Simulation summary

Within rev-vdW-DF2//r²SCAN+rVV10, the reaction Hf(NEtMe)4 → Hf(NEtMe)3* + NEtMe* (Hf(NEtMe)4 = tetrakis(ethylmethylamido)hafnium) on amorphous HfO2 with 6.7 OH per nm² (1.19 nm² cell) (remark: r2SCAN+rVV10 missed its lab check on barriers; crowded by its periodic images; includes a rearrangement of the surface; one patch of a glass that a learned potential made) is found to have an activation energy E$_a$ referenced to the adsorbed state of 1.41 eV.